crystal  symmetry  functional  ħω_p [eV]  Fermi-surface rms average of vF [×10⁵ m/s]  ρ0 × λ [×10⁻¹⁶ Ω m²]  plasma frequency along the direction where it is lowest [eV]  highest plasma frequency ωp in any direction [eV]  product of resistivity and electron mean free path along the most favourable axis [×10⁻¹⁶ Ω m²]
NbFeGe  P-62m  DFT (r2SCAN)  1.80  1.84  30.4  1.49  2.29  19.7
Sr2Rh2Ge  Fdd2  DFT (r2SCAN)  2.53  3.76  30.1  1.78  3.28  18.7
CmRuCu  Imma  DFT (r2SCAN)  3.63  3.61  14.5  2.68  4.95  8.12
Sr2AlO4  I4/mmm  DFT (r2SCAN)  1.34  1.89  55.2  1.15  1.43  49.8